First-principles data

When ScHf₃Pd₄ (space group Pm, No. 6) is calculated with r²SCAN, the occupation n_3d per Sc atom is 1.7, the occupied Sc 3d band center relative to the Fermi level is -2.26 eV, the occupation n_5d per Hf atom is 2.9, the occupied Hf 5d band center relative to the Fermi level is -2.56 eV, the occupation n_4d per Pd atom is 9.2 and the occupied Pd 4d band center relative to the Fermi level is -4.08 eV.
When CaMg₅In₆ (space group Immm, No. 71) is calculated with r²SCAN, the occupation n_5s per In atom is 1.5, the occupied In 5s band center relative to the Fermi level is -5.34 eV, the occupation n_5p per In atom is 2.7 and the occupied In 5p band center relative to the Fermi level is -2.71 eV.